Simulation summary

Crystal	System	Functional	Remark	E_B(Al 2p3/2) (adsorbate-free surface E_vac = 0, calibrated to one experimental line) [eV]
bare a-Al2O3	surface Al atom (bonded to 4 O, and to C of the adsorbate; 0.9 Å below the adsorbate-free surface's top heavy atom) beside reacted AlMe3 (split into C2H6Al (on Al and O) and CH3 (on Al)), coverage 0.90 per nm²	PBEsol ΔSCF on r2SCAN+rVV10 geometries	its lab check passed, but had no case like this; one small patch, and a learned potential made the glass; its calibration, in a metal, may not carry over; other products may be lower	79.41